According to HSE06, a •As≡Ga3 dangling bond with the As replaced by O, near the interface of HfO₂ on GaAs(110) (d = 1.1 Å from interface 2 into GaAs, lower GaAs(110)/HfO₂ interface) (remark: one site in one model; a metastable level; includes a wider rearrangement of the stack; the carrier is trapped on other atoms nearby; this method missed its lab check) has a transition level above valence band of GaAs (0/-1) of 0.97 eV.
At the TASK level, an As vacancy in the interfacial region between Al₂O₃ and the Ga-terminated GaAs(001) substrate (1.7 Å inside GaAs from interface 1, the cation-terminated top GaAs (001) surface capped by Al₂O₃) (remark: one site in one model; a metastable level in HSE06; the defect moves or rebonds away from this site; the same calculation in HSE06 missed its lab check) shows a transition level above valence band of GaAs (-2/-3) of 0.57 eV.
According to HISS, a near-interface interstitial H atom in the pseudomorphic In₀.₅Ga₀.₅P-on-GaAs(001) stack (5.3 Å into In₀.₅Ga₀.₅P from interface 1, charge +1 configuration bonded to 1 P, charge -1 configuration bonded to 1 Ga) (remark: one site in one model; its depth differs with its charge; the same calculation in HSE06 missed its lab check) has a transition level above valence band of GaAs (+1/-1) of 1.09 eV.